Computed values

With PBE with spin-orbit coupling in second variation, we obtain for La2Co15Br2 in P-3 an orbital moment at the site with the largest magnetic moment (PBE) of 0.074 Bohr magnetons.
With DFT (r2SCAN), we obtain for Ba2TcO4 in I4/mmm a strain ε of the best symmetry-retaining coincidence lattice with Fe(001) of 0.7 %, a smallest commensurate supercell area on Fe(001) with at most 2% strain of 16 Å², a misfit strain ε on Fe(001) (optimal simple match with symmetry preserved) of 0.7 % and a strain ε at the optimal simple lattice match with Fe(001) of 0.7 %.
With DFT (r2SCAN), we obtain for Zn2NiCo2Se5 in P-4m2 a mass density of 5.42 g/cm³, a decomposition energy (negative if stable) of 50 meV atom⁻¹, an E_coh per atom of 3.45 eV per atom and a density of states at the Fermi energy of 0.15 per eV per atom.
With r2SCAN+U, we obtain for LiMnO2 in I41/amd a theoretical electronic band gap of 0.0 eV.
With r2SCAN+rVV10, we obtain for LiCa4Sb3O in I4/mcm a mass density of 4.01 g/cm³, a decomposition energy (negative if stable) of 13 meV atom⁻¹ and an E_coh per atom of 3.99 eV per atom.
Calculations on LiCa4SbAs2O in I4/mcm with r2SCAN+rVV10 yield a theoretical electronic band gap of 0.9 eV.
Calculations on LaMn2O6 in P-31m with DFT (r2SCAN) yield a maximum local magnetic moment of 2.25 Bohr magnetons, a saturation magnetisation μ_0M_s of 0.54 T, an unsigned degree of spin polarisation at EF of 100 % and a ferromagnetic stabilization energy relative to the lowest competing magnetic order of 13 meV per magnetic atom.
With DFT (r2SCAN), we obtain for NaMn2AlO4 in I-42m a mean atomic volume of 12 Å^3/atom.
With DFT (r2SCAN), we obtain for NdMnSiH in P4/nmm (remark: 4f moments left out) a maximum local magnetic moment of 3.52 Bohr magnetons, a saturation magnetisation μ_0M_s of 0.00 T, an unsigned degree of spin polarisation at EF of 0.0 % and a ferromagnetic stabilization energy relative to the lowest competing magnetic order of -219 meV per magnetic atom.
Calculations on MnNiAl in P4mm with DFT (r2SCAN) yield an enthalpy of formation of -0.4 eV per atom.
With DFT (r2SCAN), we obtain for CaMgMn2Si2 in P4mm a strain ε of the best symmetry-retaining coincidence lattice with Fe(001) of 0.4 %, a smallest commensurate supercell area on Fe(001) with at most 2% strain of 16 Å², a misfit strain ε on Fe(001) (optimal simple match with symmetry preserved) of 0.4 % and a strain ε at the optimal simple lattice match with Fe(001) of 0.4 %.
Calculations on TaRe in Pm-3m with DFT (r2SCAN) yield a total magnetic moment per atom of 0.0 Bohr magnetons per atom.
With DFT (r2SCAN), we obtain for Mo2Ni3Si in P63/mmc (partner: Ru(0001)) a r2SCAN work of adhesion to Ru(0001) of 4.65 J/m² and a wetting ratio with the ruthenium (0001) surface calculated using the r²SCAN meta-GGA of 0.83.
With DFT (r2SCAN), we obtain for Mg2NiCo2Se5 in P-4m2 a mean atomic volume of 23 Å^3/atom.
Calculations on MnNiZn in P4/mmm with DFT (r2SCAN) yield an enthalpy of formation of -0.2 eV per atom.
With DFT (r2SCAN), we obtain for CsFe2AsSe in I4mm a total magnetic moment per atom of 0.0 Bohr magnetons per atom.